Computed values

| Formula | System | Method | Mean Bader charge of La [e] | Mean Bader charge of Hf [e] | Mean Bader charge of Zr [e] | Mean Bader charge of O [e] |
|---|---|---|---|---|---|---|
| orthorhombic Pbca (antipolar) Hf$_{0.5}$Zr$_{0.5}$O$_{2}$ doped with La at a 6.25% cation-site fraction and O-deficient through 1.56% compensating and 3.12% uncompensated O-site vacancies | stress-free, one quasi-random Hf15Zr15La2O61 cell | r²SCAN+rVV10 | 2.05 | 2.61 | 2.64 | -1.36 |